{"formula": "As1 Bi1 Ga4 P1 Sb1", "sg": "Cm, No. 8", "case": "superlattice, 1/1 stacking", "xc": "r2SCAN", "mean distance from Sb to its 4 nearest neighbours [Å]": 2.606, "mean distance from Bi to its 4 nearest neighbours [Å]": 2.668}